DFT results

We ran r2SCAN+rVV10 on Rh (111) deposited on MgF$_{2}$ (101) and found that its separation between the metal and substrate slabs is 2.36 Å. When Co(0001) on Ta2O5(100) (B-type pentoxide structure) is calculated with r2SCAN+rVV10, the separation between the metal and substrate slabs is 1.64 Å. When Al(111) on Si-ended Mo5Si3(110) (W5Si3 structure) is calculated with r2SCAN+rVV10, the separation between the metal and substrate slabs is 1.78 Å. We ran r2SCAN+rVV10 on Cr (110) deposited on anatase-structured TiO$_{2}$ (101) and found that its separation between the metal and substrate slabs is 1.51 Å. We ran r2SCAN+rVV10 on Ir(111) on Al2SiO5(101) (andalusite structure) and found that its separation between the metal and substrate slabs is 1.92 Å. When W (110) deposited on MgCO$_{3}$ (10−14) is calculated with r2SCAN+rVV10, the separation between the metal and substrate slabs is 2.15 Å. When Ca(001) on AlN(10−10) (wurtzite structure) is calculated with r2SCAN+rVV10, the separation between the metal and substrate slabs is 1.84 Å. We ran r2SCAN+rVV10 on Pd (111) deposited on Mo$_{2}$N (001) and found that its separation between the metal and substrate slabs is 2.22 Å. We ran r2SCAN+rVV10 on Nb(110) on KTaO3(110) (cubic perovskite structure) and found that its separation between the metal and substrate slabs is 1.37 Å. When CuZn(110) on Mg-ended KMgF3(001) (cubic perovskite structure) is calculated with r2SCAN+rVV10, the separation between the metal and substrate slabs is 2.68 Å. We ran r2SCAN+rVV10 on Co (0001) deposited on Ti$_{2}$N (110) and found that its separation between the metal and substrate slabs is 1.60 Å. We ran r2SCAN+rVV10 on Ag (111) deposited on Ta$_{2}$O$_{5}$ (110) and found that its separation between the metal and substrate slabs is 2.27 Å.